Calculations on LiYSe$_{2}$ (P3m1) with DFT (PBEsol) yield a hole mass (harmonic mean over directions) of 0.440 m_e, a shear modulus (Hill average) of 10.14 GPa, a Young's modulus (Hill average) of 28.07 GPa, an elastic constant C11 of 85.12 GPa and an elastic constant C12 of 24.46 GPa.
Calculations on HgZn$_{2}$Te$_{3}$ (Imm2) with DFT (PBEsol) yield a hole mass (harmonic mean over directions) of 0.105 m_e, a shear modulus (Hill average) of 20.24 GPa, a Young's modulus (Hill average) of 53.14 GPa, a Poisson's ratio (Hill average) of 0.313 and a longitudinal speed of sound in a polycrystal of 3.351 km/s.
Calculations on Al$_{3}$P$_{2}$As (C222) with MN12-L yield a hole mass (harmonic mean over directions) of 0.375 m_e.
Calculations on ZnSiSe$_{3}$ (R$\bar{3}$) with r2SCAN meta-GGA (remark: doubtful) yield a hole mass (harmonic mean over directions) of 0.369 m_e.
Calculations on AlNbO$_{4}$ (Cmmm) with r2SCAN+D3(BJ) yield a hole mass (harmonic mean over directions) of 1.633 m_e.
Calculations on Ga$_{2}$AlIn$_{2}$As$_{5}$ (R3m) with r2SCAN meta-GGA yield a hole mass (harmonic mean over directions) of 0.121 m_e.
With r2SCAN meta-GGA, we obtain for MnGa2SO3 (P1) (remark: not the ground state; doubtful) a hole mass (harmonic mean over directions) of 2.123 m_e.
Calculations on CaSnO$_{2}$S (P4mm) with DFT (PBEsol) (remark: doubtful) yield a hole mass (harmonic mean over directions) of 1.149 m_e.
With BEEF-vdW, we obtain for AgMgAsS$_{4}$ (I$\bar{4}$) a hole mass (harmonic mean over directions) of 1.444 m_e.
Calculations on NaLiZrF$_{6}$ (P312) with r2SCAN meta-GGA (remark: doubtful) yield a hole mass (harmonic mean over directions) of 6.807 m_e.
Calculations on CaZn$_{2}$WO$_{6}$ (R3) with r2SCAN+D3(BJ) yield a hole mass (harmonic mean over directions) of 1.958 m_e.
Calculations on BiSb$_{3}$S$_{4}$Te$_{2}$ (Cm) with HSE06+D3(BJ) yield a hole mass (harmonic mean over directions) of 0.501 m_e and a highest zone-centre vibration of the computed cell of 268.5 cm⁻¹.
With HSE06 hybrid DFT, we obtain for Sr$_{4}$SiGeO$_{8}$ (F222) (remark: doubtful) a hole mass (harmonic mean over directions) of 2.326 m_e.
With DFT (PBEsol), we obtain for TeSeO$_{4}$ (C222$_{1}$) (remark: doubtful) a hole mass (harmonic mean over directions) of 2.524 m_e.
With r2SCAN+SOC, we obtain for Ag$_{2}$ZnSiS$_{2}$TeSe (Cm) a hole mass (harmonic mean over directions) of 0.582 m_e.
Calculations on KRbSiF$_{2}$Cl$_{4}$ (Cm) with r2SCAN+D3(BJ) (remark: doubtful) yield a hole mass (harmonic mean over directions) of 1.575 m_e.
Calculations on Cs$_{2}$ScCl$_{5}$ (P4/mmm) with r2SCAN meta-GGA (remark: doubtful) yield a hole mass (harmonic mean over directions) of 1.895 m_e.
Calculations on HgTlAlSeTe$_{3}$ (P1) with r2SCAN meta-GGA yield a hole mass (harmonic mean over directions) of 0.247 m_e.
Calculations on LiScSTe (P3m1) with LDA+SOC yield a hole mass (harmonic mean over directions) of 0.236 m_e.
With r2SCAN meta-GGA, we obtain for CdHg$_{2}$ZnS$_{4}$ (R3m) a hole mass (harmonic mean over directions) of 0.213 m_e.
Calculations on CsKNb$_{2}$O$_{6}$ (R3m) with r2SCAN+D3(BJ)-ATM (remark: doubtful) yield a hole mass (harmonic mean over directions) of 1.937 m_e.
With mBEEF, we obtain for LiYRhSb (F$\bar{4}$3m) a hole mass (harmonic mean over directions) of 0.274 m_e.
With r2SCAN meta-GGA, we obtain for TiOsAl2 (F-43m) a hole mass (harmonic mean over directions) of 0.546 m_e.
Calculations on Rb$_{3}$NbSe$_{3}$Te (R3m) with DFT-LDA yield a hole mass (harmonic mean over directions) of 1.651 m_e.